Calculations on a Si vacancy with added 3 H near the interface of pseudomorphic Si0.5Ge0.5 on Si(001) (Si side of interface 1, d = 3.4 Å) with TASK (remark: one site in one model; shallow levels aren't counted) yield a stable charge state at the VBM of Si₀.₅Ge₀.₅ of 0.00 e and a stable charge state at the CBM of Si₀.₅Ge₀.₅ of -1 e.
With HISS, we obtain for a germanium vacancy close to the interface between SiO₂ and Si₀.₅Ge₀.₅(001) strained to the Si lattice constant (d_int = 3.7 Å in Si₀.₅Ge₀.₅ (interface #1), 1NN shell: 1 Ge, 3 Si) (remark: one site in one model; shallow levels aren't counted) a stable charge state at the VBM of Si₀.₅Ge₀.₅ of 0.00 e and a stable charge state at the CBM of Si₀.₅Ge₀.₅ of -1 e.